Calculated properties

Formula, Symmetry, Case, Functional, Remark, Quadrupole coupling eQVzz/h of ⁹¹Zr [MHz]
monoclinic ZrO2, "P21/c, monoclinic", "fluorine-hydrogen pair (F(O)–H(i)), charge +1, spin 1/2, on the O site with 3 Zr at a mean 2.09 Å, about C1 symmetry, nucleus: Zr with 6 O at 2.11 to 2.21 Å and 1 F at 2.23 Å, with the most spin", r2SCAN on HSE06 geometries, not checked against measurements; this charge is never the stable one, -26.7